Calculated properties

Ta (space group P42/mnm), Ni migration by the interstitial mechanism by r²SCAN (remark: not checked against measurements; a lower path may be missing) → dissolution energy of Ni at the rate-limiting saddle point (reference: bulk nickel) 2.48 eV
MoSi<sub>2</sub> (space group I4/mmm), Cr<sub>i</sub> diffusion by RPBE on r2SCAN geometries (remark: not checked against measurements; may not be converged with the cell's size) → dissolution energy of Cr at the rate-limiting saddle point (reference: bulk chromium) 6.60 eV
HfB<sub>2</sub> (space group P6/mmm), Be<sub>i</sub> diffusion by RPBE on r2SCAN geometries (remark: not checked against measurements; may not be converged with the cell's size) → dissolution energy of Be at the rate-limiting saddle point (reference: bulk beryllium) 7.66 eV